Simulation summary

Task: estimate the rVV10 result for HfNb2Te6 (C2/m).
Answer: bulk modulus 36 GPa

Q: What does TM give for a neutral Cu-site vacancy in a sheet of CuSO4 (24 atoms/cell)?
A: The electron affinity is 7.13 eV.

Task: estimate the r2SCAN+D3(BJ)-ATM result for the (001) surface of YCu4 (I4/mmm) (film 8.9 angstroms in thickness).
Answer: density of states within about 0.2 eV of the Fermi level 0.547 states/eV per atom

Q: What does HSE12s give for the (001) surface of Y2Ta2C3 (C2/m) (film 5.4 angstroms in thickness)?
A: The work function is 3.93 eV.